With mBEEF, we obtain for a (11-20)-oriented surface of CaPdZnGa (space group R3m, No. 160) (8.7 Å film) a work function of 3.9 eV.
With HISS, we obtain for a (100)-oriented surface of Mg₃Y₂Co₂ (space group Cmmm, No. 65) (9.3 Å film) a work function of 3.3 eV.
With HSE06, we obtain for a (10-10)-oriented surface of dimagnesium silicide (Mg₂Si) (space group P-62m, No. 189) (12.2 Å film) a work function of 3.6 eV.
With HSE03, we obtain for a (101) slab of Ti₄PtZn (about 9 Å thick, with Hf for the outermost Ti) a work function of 3.1 eV.
With mBEEF, we obtain for a (101)-oriented surface of ScTi₂Ru₃ (space group P4/mmm, No. 123) (11.7 Å film) a work function of 3.7 eV.
Calculations on a (110)-oriented surface of Hf₄MnRh₃ (space group P4/mmm, No. 123) (9.1 Å film) with r2SCAN yield a work function of 4.2 eV.
With r2SCAN, we obtain for a (110)-oriented surface of CoNi₅Cu₄ (space group P4/mmm, No. 123) (3.5 Å film) a work function of 4.8 eV.
Calculations on a (100)-oriented surface of YRu₂GeSi (space group I4mm, No. 107) (8.3 Å film) with r2SCAN+rVV10 yield a work function of 4.5 eV.
Calculations on a (0001)-oriented surface of V₄Mo₃ (space group R-3m, No. 166) (6.2 Å film) with rMS-RPBEl yield a work function of 3.6 eV.
Calculations on a (100)-oriented surface of Fe₂Pt₂Ni₅ (space group C2/m, No. 12) (12.0 Å film) with PBEsol yield a work function of 5.1 eV.
With PBEsol, we obtain for a (110)-oriented surface of Ti₂PdCu₂ (space group P4/nmm, No. 129) (6.7 Å film) a work function of 4.5 eV.
Calculations on the (11-20) surface of LuPtP (space group P-6m2) (4.1 Å film) with r2SCAN+SOC yield a work function of 4.1 eV.
With r2SCAN, we obtain for a (100)-oriented surface of Ti₃Ga (space group Pmmn, No. 59) (4.6 Å film) a work function of 4.4 eV.
Calculations on a (10-10)-oriented surface of NiAs-type cobaltous sulfide (space group P6₃/mmc, No. 194) (11.4 Å film) with HSE06 yield a work function of 5.2 eV. In experiments on CoS (P63/mmc), the work function is 4.21 eV (powder, UPS).
Calculations on the (10-10) surface of TaCrN (space group P31m) (8.7 Å film) with PBEsol yield a work function of 4.0 eV.
With BLYP, we obtain for the (010) surface of Ba2SrAg (space group Pnma) (5.5 Å film) a work function of 0.3 eV.
With HSE06, we obtain for a (001)-oriented surface of RhAl₈ (space group I4/mmm, No. 139) (7.9 Å film) a work function of 4.5 eV.
With LDA, we obtain for a (100)-oriented surface of Hf₂Ir (space group I4/mmm, No. 139) (4.9 Å film) a work function of 3.6 eV.
With HSE06, we obtain for a (001)-oriented surface of Pd₈AuIn₂ (space group Immm, No. 71) (6.0 Å film) a work function of 4.6 eV.
With PBEsol, we obtain for the (100) surface of La3Si2C2 (space group I4/mmm) (9.5 Å film) a work function of 3.2 eV.
Calculations on a (010)-oriented surface of Ti₃Ru (space group Cmcm, No. 63) (17.7 Å film) with PBEsol yield a work function of 4.2 eV.
With HSE06, we obtain for a (010) slab of Y₃FeAg (about 8 Å thick (on the ordered crystal's own axes)) a work function of 2.9 eV.
With rVV10, we obtain for a sheet of NbW2S5Te (space group Cm) (2 layers) (remark: doubtful) a work function of 5.3 eV.
With r2SCAN+rVV10, we obtain for a (100)-oriented surface of LaRhNiSnSb (space group P4/nmm, No. 129) (4.4 Å film) a work function of 4.0 eV.
Calculations on a (110)-oriented surface of HfAgZn (space group I4mm, No. 107) (10.8 Å film) with mBEEF yield a work function of 4.2 eV.
With HSE12s+SOC, we obtain for the (110) surface of V2MoPd (space group P4/mmm) (6.5 Å film) a work function of 4.5 eV.
Calculations on a (101)-oriented surface of Ba₂Rh (space group P4₂/mnm, No. 136) (7.7 Å film) with LDA yield a work function of 2.4 eV.
With PBEsol, we obtain for a (010)-oriented surface of InAuNiSn (space group C2/m, No. 12) (6.2 Å film) a work function of 4.5 eV.
With PBEsol, we obtain for the (10-10) surface of CaLa2Te3 (space group P-3m1) (11.7 Å film) a work function of 3.2 eV.
With WC, we obtain for a (010)-oriented surface of AuAgSn₂ (space group P2₁/m, No. 11) (4.3 Å film) (remark: doubtful: the k-mesh, or the interpolation on it, may be too coarse) a work function of 4.4 eV.
With r2SCAN, we obtain for a (110)-oriented surface of HfPd₂Cu (space group P4/mmm, No. 123) (4.7 Å film) (remark: doubtful) a work function of 4.2 eV.
With r2SCAN+SOC, we obtain for a (11-20)-oriented surface of Zr₂PtPdGa₂ (space group P-6m2, No. 187) (6.7 Å film) a work function of 4.6 eV.